Q: What does GGA-PBEsol give for Co incorporated on the Cu sublattice (Co_Cu) (site 5 of 5) in monoclinic PtCu5 intermetallic (Cm) (1 out of 30)?
A: The substitution energy is 0.64 eV.

Task: estimate the GGA-PBEsol result for rhombohedral Sc4RhAu2Ag intermetallic (R-3m).
Answer: density of states within about 0.2 eV of the Fermi level 0.789 states/eV per atom

Q: What does HSE give for a (100)-oriented surface of monoclinic CoPdNi intermetallic (C2/m) (21.3 Å slab)?
A: The calculated band gap is 0.00 eV.

Q: What does r2SCAN+SOC give for a (001)-oriented surface of monoclinic Hf3ZnGa3 intermetallic (C2/m) (12.3 Å slab)?
A: The density of states within about 0.2 eV of the Fermi level is 0.525 states/eV per atom.

Task: estimate the GGA-PBEsol result for Mn incorporated on the Ta sublattice (Mn_Ta) in tetragonal Ta2Ni9Al intermetallic (P4/mmm) (1 out of 8).
Answer: substitution energy -0.21 eV

Task: estimate the r²SCAN result for a (001)-oriented surface of orthorhombic MnNiGe (manganese nickel germanide) (Pnma) (3.5 Å slab).
Answer: surface energy 1.47 J/m2

Q: What does r2SCAN+D4 give for a neutral In interstitial (In_i) in triclinic InGa6P7 (indium gallium phosphide) (P1) (28 atoms per supercell, pure elements as reference) (remark: doubtful)?
A: The formation energy is 4.72 eV.

Q: What does HSE give for a (111) thin film of Cs2ThI6 (cesium thorium iodide) (around 14 Å in thickness, indices relative to the ordered structure's axes, outermost I exchanged for Br)?
A: The ionization potential is 6.37 eV.

Q: What does sX-LDA give for a (11-20)-oriented surface of rhombohedral ordered Mg0.4Cd0.6S0.6Te0.4 (R3m) (8.5 Å slab)?
A: The ionization potential is 6.06 eV.

Task: estimate the HSE result for a (010)-oriented surface of orthorhombic Ca2PtAu intermetallic (Amm2) (3.9 Å slab) (remark: doubtful).
Answer: density of states within about 0.2 eV of the Fermi level 0.482 states/eV per atom

Task: estimate the GGA-PBEsol result for a neutral Y-on-Ga antisite defect (Y_Ga) in hexagonal YRuGa intermetallic (P-6m2) (36 atoms/cell).
Answer: density of states within about 0.4 eV of the Fermi level 0.689 states/eV per atom

Q: What does r2SCAN+D4 give for Rb substituting for Sr in Sr2CaO3 (P-3m1) (1 in 8)?
A: The substitution energy is 5.24 eV.

Q: What does GGA-PBEsol give for a (100)-oriented surface of monoclinic Cu2HfS2Se (C2/m) (9.2 Å slab)?
A: The electron affinity is 3.88 eV.

Q: What does r²SCAN give for N substituting for O (3-fold site) in SrCuO2 (Cmcm) (1 in 16)?
A: The lattice constant a is 3.614 Å, the lattice constant b is 16.17 Å, the lattice constant c is 3.901 Å, the mean distance from the doped site to its 3 nearest neighbours is 1.891 Å and the change in volume per atom is -0.015 %.

Q: What does r²SCAN give for Ti incorporated on the Ta sublattice (Ti_Ta) (site 2 of 2) in tetragonal HfTaNbC3 (hafnium tantalum niobium carbide) (P4mm) (1 out of 8)?
A: The substitution energy is -0.81 eV.

Q: What does r²SCAN give for Ge incorporated on the Al sublattice (Ge_Al) (8-fold site) in monoclinic Ca3Ag2Al9 intermetallic (C2/m) (1 out of 18)?
A: The density of states within about 0.4 eV of the Fermi level is 0.304 states/eV per atom.

Q: What does r²SCAN give for a (010)-oriented surface of monoclinic HfMoSb4 (hafnium molybdenum antimonide) (Cm) (9.0 Å slab)?
A: The mean distance to the nearest neighbour is 2.798 Å, the distance between the film's outermost nuclei is 7.775 Å and the shortest distance between two atoms is 2.660 Å.

Q: What does GGA-PBEsol give for Nb incorporated on the W sublattice (Nb_W) (next to 3 Ge and 7 Si) in orthorhombic GeSi5W3 (Fmm2) (with 8.33% niobium)?
A: The density of states within about 0.4 eV of the Fermi level is 0.188 states/eV per atom.

Q: What does HSE give for Se incorporated on the N sublattice (Se_N) in tetragonal Li8N2Te (I4_1md) (1 out of 8)?
A: The calculated widest gap near the Fermi level is 3.175 eV and the calculated gap between filled and empty levels is 0.000 eV.

Q: What does r2SCAN+D3(BJ) give for hexagonal Ti6ZnAs2 (titanium zinc arsenide) (P-62m)?
A: The calculated band gap is 0.00 eV.

Task: estimate the HSE result for a (10-10)-oriented surface of hexagonal CoPt2 intermetallic (P-62m) (18.9 Å slab).
Answer: calculated band gap 0.00 eV

Task: estimate the r2SCAN+SOC result for a neutral Ba-site vacancy (V_Ba) in orthorhombic Ba2Pd3AgIn4 intermetallic (C222) (30 atoms/cell).
Answer: density of states within about 0.4 eV of the Fermi level 0.529 states/eV per atom

Q: What does HSE give for a neutral Si-on-Ge antisite defect (Si_Ge) (site 3 of 6) in tetragonal Ge11Si (P-4m2) (24 atoms/cell)?
A: The calculated widest gap near the Fermi level is 0.844 eV and the calculated gap between filled and empty levels is 0.844 eV.

Q: What does r²SCAN give for Cd incorporated on the Ag sublattice (Cd_Ag) (next to 2 Ag, 4 Cu, 2 In and 3 Sn) in monoclinic Ag3Cu2InSn2 intermetallic (Pm) (1 out of 12)?
A: The density of states within about 0.4 eV of the Fermi level is 0.309 states/eV per atom.

Task: estimate the r²SCAN result for tetragonal Cl4FIn2V (P4/mmm).
Answer: magnetic moment 0.25 μB/atom

Q: What does LDA give for tetragonal Al2ScCd intermetallic (I4/mmm) (remark: doubtful: it includes the strain energy of another functional's geometry)?
A: The formation energy is -0.35 eV/atom.

Task: estimate the r²SCAN result for a neutral Al vacancy (next to 2 As and 2 Sb) in In2AlAsSb2 (Pm) (24-atom cell).
Answer: calculated widest gap near the Fermi level 0.294 eV and calculated gap between filled and empty levels 0.000 eV

Q: What does PET-OMAD-S (machine-learned potential) give for tetragonal LaAuAl5Ga intermetallic (P4mm)?
A: The volume is 19.3 Å³/atom.

Task: estimate the r2SCAN+D3(BJ)-ATM+SOC result for the (100) surface of Rb5H3Cl2 (C2/m) (18.7 Å film) (remark: doubtful: it includes the strain energy of another functional's geometry).
Answer: surface energy 0.31 J/m2

Q: What does HSE give for a (11-20)-oriented surface of rhombohedral ordered Ga0.25Al0.75P0.25Sb0.75 (R3m) (10.6 Å slab)?
A: The calculated band gap is 1.17 eV.

Task: estimate the r2SCAN+SOC result for a (010)-oriented surface of orthorhombic Zr3NbN3 (zirconium niobium nitride) (Cmcm) (9.0 Å slab).
Answer: calculated band gap 0.00 eV

Task: estimate the GGA-PBEsol result for the (101) surface of RbCaCl3 (P4/mbm) (6.5 Å film).
Answer: ionization potential 5.91 eV